Simulation summary

Compound; Symmetry; Case; Functional; Remark; Result
Rb2MoH4Br2; I4/mmm; -; DFT-LDA; -; "average DOS within approximately ±0.2 eV of the Fermi level 0.570 states/eV per atom; electron spin polarization in an energy window around EF 98.29 %; largest atomic spin magnetic moment 1.507 Bohr magnetons"
AgCuZn2; Pmm2; -; HSE06 hybrid DFT; -; "average DOS within approximately ±0.2 eV of the Fermi level 0.239 states/eV per atom; average Fermi velocity 12.27 10⁵ m/s"
Ti-Rh-Pd-Ga compound Ti2RhPdGa2; P-6m2; -; r2SCAN meta-GGA; -; "average DOS within approximately ±0.2 eV of the Fermi level 0.495 states/eV per atom; directionally averaged bare plasma frequency 4.297 eV; ħω_p,ab 3.656 eV; ωp ∥ c 5.354 eV; mean ρ0 × λ over crystal directions 12.99 10⁻¹⁶ Ω m²; bulk resistivity × MFP, basal plane 17.80 10⁻¹⁶ Ω m²"
Zr-Mg compound Zr3Mg2; R-3m; -; vdW-DF-C09; -; average DOS within approximately ±0.2 eV of the Fermi level 1.382 states/eV per atom
calcium manganese rhodium phosphide (CaMnRhP2); I-4m2; -0.5% uniaxial strain along [100]; HSE06 hybrid DFT; -; "average DOS within approximately ±0.2 eV of the Fermi level 0.259 states/eV per atom; E_strained − E_unstrained 0.298 meV atom⁻¹; longitudinal stress in uniaxial tension (+) or compression (−) -1.328 GPa"
Ta-Zr-Cr-Ru compound TaZrCrRu; P4mm; on the lattice of TaNbCrRu; AM05+SOC; -; "average DOS within approximately ±0.2 eV of the Fermi level 0.739 states/eV per atom; largest atomic spin magnetic moment 0.438 Bohr magnetons; maximum absolute m_orb over all atomic sites 0.009 Bohr magnetons"
B2 RhZr; -; -; HSE12s; -; "average DOS within approximately ±0.2 eV of the Fermi level 0.766 states/eV per atom; average Fermi velocity 6.436 10⁵ m/s"
Ta-Ni-Cu compound TaNiCu2; P4mm; -; HSE06 hybrid DFT; -; "average DOS within approximately ±0.2 eV of the Fermi level 0.432 states/eV per atom; average Fermi velocity 4.979 10⁵ m/s; GH 41.99 GPa; Hill Young's modulus EH 116.1 GPa; second-order elastic constant C11 186.5 GPa; second-order elastic constant C12 165.6 GPa"
barium tantalum manganese oxide (Ba2TaMnO6); Fm-3m; -; r2SCAN+rVV10; not the ground state; "average DOS within approximately ±0.2 eV of the Fermi level 0.170 states/eV per atom; electron spin polarization in an energy window around EF 100 %; largest atomic spin magnetic moment 3.609 Bohr magnetons"
yttrium hafnium nitride (YHfN2); R-3m; -; HSE06 hybrid DFT; -; "average DOS within approximately ±0.2 eV of the Fermi level 0.184 states/eV per atom; average Fermi velocity 10.34 10⁵ m/s; GH 169.2 GPa; Hill Young's modulus EH 406.1 GPa; second-order elastic constant C11 445.9 GPa; second-order elastic constant C12 106.7 GPa"
Hf2PdSb3; P-4m2; -; DFT-LDA; -; average DOS within approximately ±0.2 eV of the Fermi level 0.533 states/eV per atom
Zr-Ti-Cu compound Zr2TiCu; P4/mmm; -; HSE06 hybrid DFT; -; "average DOS within approximately ±0.2 eV of the Fermi level 0.507 states/eV per atom; average Fermi velocity 3.634 10⁵ m/s"
Ni2AuCu3; P4/mmm; -; optPBE-vdW; doubtful: the average over energy may be far from the value at the Fermi level itself, and can even change the other way; average DOS within approximately ±0.2 eV of the Fermi level 0.702 states/eV per atom
Ti2Hf3CN4; P-6m2; -; DFT-LDA; -; average DOS within approximately ±0.2 eV of the Fermi level 0.731 states/eV per atom
Ta4WMoCu2; Amm2; -; AM05; -; average DOS within approximately ±0.2 eV of the Fermi level 0.772 states/eV per atom
gallium oxide (GaO); F-43m; -; WC; -; "average DOS within approximately ±0.2 eV of the Fermi level 0.359 states/eV per atom; average Fermi velocity 6.107 10⁵ m/s; energy relative to the Immm phase 490.7 meV atom⁻¹"
Mn-Co-Pt-Ni compound MnCoPtNi; Pmmm; -0.75% biaxial strain in the (001) plane; DFT-LDA; -; "average DOS within approximately ±0.2 eV of the Fermi level 1.445 states/eV per atom; average Fermi velocity 2.343 10⁵ m/s; electron spin polarization in an energy window around EF 4.84 %; largest atomic spin magnetic moment 3.110 Bohr magnetons"
magnesium iron fluoride (MgFeF6); R-3; -; OFR2; -; "average DOS within approximately ±0.2 eV of the Fermi level 0.609 states/eV per atom; electron spin polarization in an energy window around EF 100 %; largest atomic spin magnetic moment 3.287 Bohr magnetons"
silver cobalt palladium arsenide (AgCoPd2As2); P-4m2; -; r2SCAN meta-GGA; -; "average DOS within approximately ±0.2 eV of the Fermi level 0.434 states/eV per atom; electron spin polarization in an energy window around EF 22.70 %; largest atomic spin magnetic moment 1.667 Bohr magnetons"
PtCoO2; R-3m; at 10 GPa; HSE06 hybrid DFT; -; average DOS within approximately ±0.2 eV of the Fermi level 0.061 states/eV per atom
Ge2TeSe4S2; C2; -1% uniaxial strain along [010]; r2SCAN+rVV10; -; "average DOS within approximately ±0.2 eV of the Fermi level 0.084 states/eV per atom; E_strained − E_unstrained 0.683 meV atom⁻¹; longitudinal stress in uniaxial tension (+) or compression (−) -0.888 GPa"
V-Sn compound V2Sn; I4/mmm; at 9 GPa; r2SCAN-L; -; "average DOS within approximately ±0.2 eV of the Fermi level 0.656 states/eV per atom; average Fermi velocity 3.244 10⁵ m/s"
MgRh2PtB; P4/mmm; -; DFT (PBEsol); -; "average DOS within approximately ±0.2 eV of the Fermi level 0.712 states/eV per atom; GH 93.24 GPa; Hill Young's modulus EH 242.0 GPa; second-order elastic constant C11 390.3 GPa; second-order elastic constant C12 101.5 GPa; second-order elastic constant C13 95.47 GPa"
SrFeRhP2; I-4m2; -; DFT (PBEsol); -; "average DOS within approximately ±0.2 eV of the Fermi level 0.426 states/eV per atom; GH 55.74 GPa; Hill Young's modulus EH 140.4 GPa; second-order elastic constant C11 228.2 GPa; second-order elastic constant C12 87.80 GPa; second-order elastic constant C13 57.21 GPa"